First-principles data

crystal	symmetry	system	method	remark	result
HfS10Sn4	No. 164	-	DFT (LDA)	-	hole mass (harmonic mean over directions) 0.923 m_e
H2OSn2	No. 12	under biaxial strain of +1.5% in the (010) plane	DFT (r2SCAN)	-	hole mass (harmonic mean over directions) 0.311 m_e
Cu2S3SeSnZn	No. 5	-	r2SCAN+D3(BJ)	-	hole mass (harmonic mean over directions) 0.246 m_e
orthorhombic La2O7Ti2	No. 36	-	DFT (r2SCAN)	doubtful	hole mass (harmonic mean over directions) 3.889 m_e
BePdF6	R-3	-2.4% biaxial strain in the (0001) plane	revPBE	-	hole mass (harmonic mean over directions) 3.305 m_e
ordered Na0.5Li0.5GaSe2	No. 20	+1.5% [010] uniaxial strain	r2SCAN+D3(BJ)-ATM	-	hole mass (harmonic mean over directions) 0.769 m_e
ordered Hf0.5Zr0.5O2	No. 88	-	DFT-PBE	doubtful	hole mass (harmonic mean over directions) 1.590 m_e
Lu2S3	No. 167	+2% [11-20] uniaxial strain	DFT-PBEsol	-	hole mass (harmonic mean over directions) 0.480 m_e; energy relative to the unstrained cell 2.027 meV/atom; uniaxial stress, positive in tension 1.494 GPa